First-principles data

Crystal, Symmetry, Functional, G [GPa], Young's modulus (Y) [GPa]
rhombohedral Ba1 H2 Ni3 O10 V2, "R-3m, rhombohedral", r2SCAN+U, 41, 108
hexagonal Co3 Mn2 Si1, "P6_3/mmc, hexagonal", r2SCAN, 84, 216
cubic Ga1 O6 Sc3, "Ia-3, cubic", r2SCAN, 82, 216
orthorhombic Sc5 Se3, "Pnma, orthorhombic", r2SCAN, 32, 85
rhombohedral Ag3 Bi2 Rb3, "R-3m, rhombohedral", r2SCAN+rVV10, 10, 25
hexagonal Al1 Mg3 Sr2, "P6_3/mmc, hexagonal", r2SCAN+rVV10, 22, 53
tetragonal K1 Nd1 Te4, "P4/nbm, tetragonal", r2SCAN+rVV10, 19, 47
triclinic Mo7 Pt1 Se16, "P1, triclinic", r2SCAN+rVV10, 27, 68
orthorhombic As1 Ca1 Pd2, "Pnma, orthorhombic", PBEsol, 37, 101
tetragonal Mg1 Sb1 Tb1, "P4/nmm, tetragonal", r2SCAN+rVV10, 32, 78
orthorhombic Te5 Y2, "Cmcm, orthorhombic", r2SCAN, 20, 52
β-BaV2(P2O7)2, -, r2SCAN+U, 43, 104
12R-Ba4ZrRu3O12, -, r2SCAN, 45, 122
FeCoSi, Pnma, PBEsol, 116, 300
monoclinic Ba1 Cs1 Nb1 Se4, "P2_1/m, monoclinic", r2SCAN+rVV10, 7, 17
K2PtTe2, Immm, r2SCAN, 12, 30
cubic F6 Fe1 Li1 Rb2, "Fm-3m, cubic", r2SCAN+U, 23, 59
orthorhombic C2 Ta3, "Immm, orthorhombic", r2SCAN, 147, 373
tetragonal Pd5 Sb1 Se1, "P4/mmm, tetragonal", r2SCAN, 27, 76
rhombohedral S1 Sb4 Te2, "R-3m, rhombohedral", r2SCAN, 14, 33
rhombohedral Dy1 Sb1 Se1 Te2, "R3m, rhombohedral", r2SCAN+rVV10, 25, 61
orthorhombic La1 Ni4 Pt1, "Cmmm, orthorhombic", r2SCAN+rVV10, 72, 188
tetragonal Cr1 Cu24 S32 Sn3 W4, "I-42m, tetragonal", r2SCAN, 25, 69
Nb2Fe3Al, P63/mmc, r2SCAN, 90, 228